We ran HSE06 on r2SCAN geometries on an O atom (bonded to 2 Ga and 1 Zn; 2.65 Å from the defect) at an O vacancy (charge 0; the missing O was bonded to 2 In and 1 Ga; nearest metals Ga at 1.2 Å, In at 1.8 Å, In at 2.6 Å, Ga at 3.3 Å and Zn at 3.6 Å) in underdense amorphous InGaZnO4 of density 5.53 g/cm³ (remark: such values missed their lab check; a learned potential made the glass) and found that its ¹⁷O QCC (C_Q) is 5.28 MHz.